Formula, Symmetry, Case, Theory, Result
rhombohedral Fe₉YLa₂, R-3m, "neutral lanthanum vacancy (VLa), 36 atoms/cell", r2SCAN, "near-Fermi-level density of states (DOS, window half-width ≈ 0.4 eV) 0.825 states/eV per atom; spin polarization near EF -54.84 %; cell spin magnetic moment 63.69 μ_B; maximum site-projected spin moment 2.792 μ_B"
FeCoNi3, Cmcm, -, PBEsol, longitudinal acoustic velocity (polycrystalline average) 6.447 km s⁻¹; transverse sound velocity vt of the polycrystalline aggregate 3.520 km s⁻¹; Debye characteristic temperature from elastic data 532.9 K
(1 0 0)-oriented tetragonal AgLuTe₂ surface, P-42₁m, 10.3-Å-thick slab, PET-OMAD-S+D3(BJ) (machine-learned potential), surface formation energy 0.92 J/m²
(0 1 0)-oriented monoclinic Bi₃AsSe₂ surface, C2/c, 20.7-Å-thick slab, HSE06, work function Φ 3.73 eV